First-principles data

Q: What does r2SCAN on rescaled PBEsol geometries give for a free-standing [111] nanowire (d = 0.83 nm) of Co (No. 225) (31 atoms in one repeat length) (remark: a lower magnetic state may have been missed)?
A: The DOS at E_F is 0.737 states/(eV atom).

Task: estimate the RPBE on rescaled r2SCAN geometries result for a free-standing [2-1-10] nanowire (d = 0.96 nm) of Pd2Si (No. 189) (modeled as a periodic Pd22Si11 cell of 33 atoms) (remark: partly reconstructed from the ideal cut).
Answer: DOS at E_F 0.865 states/(eV atom)

Task: estimate the PBEsol + non-self-consistent spin-orbit coupling on rescaled r2SCAN geometries result for a freestanding 1.16-nm-thick (111)-oriented thin film of TaC (No. 225) (9 atomic planes, top and bottom surfaces terminated by tantalum).
Answer: DOS at E_F 0.405 states/(eV atom)

Q: What does r2SCAN on PBEsol geometries give for randomly distributed substitutional Al on Y sites in Al3Y (No. 194) (25% of Y sites, equivalent to 6.2 per 100 total lattice sites)?
A: The DOS at E_F is 0.34 states/(eV atom).

Task: estimate the PBEsol on rescaled r2SCAN geometries result for a free-standing 1.12 nm thick (100) film of PdSi (Pnma) (16 atomic layers, both faces Si-terminated and cut 0.97 Å above the next Pd layer).
Answer: DOS at E_F 0.335 states/(eV atom)

Q: What does LDA on PBEsol geometries give for randomly placed Ge atoms on Al sites in NiAl (Pm-3m) (25.0 per 100 lattice sites, or 50% of the Al sites)?
A: The DOS at E_F is 0.33 states/(eV atom).

Task: estimate the PBEsol result for randomly distributed substitutional Ar on Sc sites in Al3Sc (No. 221) (23% of Sc sites, equivalent to 5.8 per 100 total lattice sites) (remark: many defects may have changed form on relaxing).
Answer: DOS at E_F 0.34 states/(eV atom)

Q: What does PBEsol + non-self-consistent spin-orbit coupling on rescaled r2SCAN geometries give for a freestanding 0.66-nm-thick (112)-oriented thin film of NbP (No. 109) (6 atomic layers thick, inequivalent surfaces, Nb-terminated top covered by an ordered hydrogen overlayer at 3.4 atoms nm⁻²)?
A: The N(E_F) per atom of the conductor is 0.643 states/(eV atom).

Task: estimate the PBEsol result for randomly distributed substitutional W on Cu sites in Cu (No. 225) (N_defects/N_sites = 12.0/100).
Answer: DOS at E_F 0.46 states/(eV atom)

Q: What does RPBE on rescaled r2SCAN geometries give for a free-standing 1.19 nm thick (110) film of ZrSi2 (Cmcm) (20 atomic layers, both faces Si-terminated and cut 0.37 Å above the next Si layer)?
A: The DOS at E_F is 0.297 states/(eV atom).

Q: What does PBEsol on rescaled r2SCAN geometries give for a free-standing 2.41 nm diameter [111] nanowire of Al (Fm-3m) (199 atoms per repeat)?
A: The DOS at E_F is 0.400 states/(eV atom).

Task: estimate the RPBE on rescaled r2SCAN geometries result for a freestanding 1.1-nm-thick (100)-oriented thin film of CuAl2 (No. 140) (11-atomic-layer slab with two Al-terminated surfaces, each cleaved 1.09 Å above the underlying Al layer, top side carrying an ordered O adlayer of 3.5 × 10¹⁴ atoms/cm²) (remark: partly reconstructed from the ideal cut).
Answer: N(E_F) per atom of the conductor 0.300 states/(eV atom)

Q: What does PBEsol on rescaled r2SCAN geometries give for a freestanding 1.95-nm-thick (100)-oriented thin film of TiSi (No. 62) (24-atomic-layer slab, Ti-terminated on both sides, unrelaxed spacing of 0.86 Å to the subsurface Si layer)?
A: The DOS at E_F is 0.384 states/(eV atom).

Task: estimate the r2SCAN result for a freestanding 4.02-nm-thick (0001)-oriented thin film of Re (No. 194) (number of atomic layers N = 18) (remark: a lower magnetic state may have been missed).
Answer: DOS at E_F 0.642 states/(eV atom)

Q: What does RPBE on rescaled r2SCAN geometries give for a free-standing 1.01 nm diameter [0001] nanowire of NbSi2 (P6222) (36 atoms per repeat, as Nb12Si24) (remark: partly reconstructed from the ideal cut; functionals differ widely on its moments; its moments gain little, and may vanish with more k-points)?
A: The DOS at E_F is 0.722 states/(eV atom).

Task: estimate the PBEsol result for randomly distributed substitutional F on Si sites in TiSi2 (No. 70) (9% of Si sites, equivalent to 6.2 per 100 total lattice sites) (remark: many defects may have changed form on relaxing).
Answer: DOS at E_F 0.45 states/(eV atom)